1. InGaZnO₄ in the amorphous state, O atom (bonded to 1 In, 1 Ga and 1 Zn; to 1 In, 1 Ga and 2 Zn without the defect; 3.19 Å from the defect) at an O vacancy holding one H (charge -1; as H on metal; the missing O was bonded to 1 Ga and 2 Zn; nearest metals Ga at 1.7 Å, Zn at 1.9 Å, Zn at 2.1 Å, Ga at 3.2 Å and Ga at 3.6 Å): LAK on r²SCAN geometries (remark: such values missed their lab check; a learned potential made the glass; it may ionize in a larger cell; metals trap two of the electrons, and in HSE06 such forms are almost never as stable as charge +1) ¹⁷O quadrupole coupling constant (C_Q) 5.14 MHz